Computed values

GeSiO4 (space group P3121) by HSE06 → theoretical E_g 6.5 eV
Hg₄TeSeS₂ (space group I-42m, tetragonal) by HSE06 → theoretical E_g 0.0 eV
Na₂ZnBr₄ (space group Pnma, orthorhombic) by G0W0 with spin-orbit coupling → theoretical E_g 6.5 eV
Ga2GeO5 (space group Pnnm) by HSE06 → theoretical E_g 4.5 eV
Na₂SiN₂ (space group Ibam, orthorhombic) by HSE06 → theoretical E_g 3.6 eV
Sr₂AgAl₇ (space group P4mm, tetragonal) by r²SCAN → theoretical E_g 0.0 eV
SmGaTe2 (space group P21/m) by r²SCAN (remark: 4f levels left out) → theoretical E_g 1.0 eV
Ba₂SrWO₆ (space group C2/m, monoclinic) by HSE06 → theoretical E_g 4.3 eV